Calculated properties

Hf4TaNb2C7 in Cm / WC (remark: doubtful: it includes the strain energy of another functional's geometry) / excess enthalpy over a mechanical mixture of C2/m Hf4Nb3C7 and C2/m Hf4Ta3C7: -0.738 meV per atom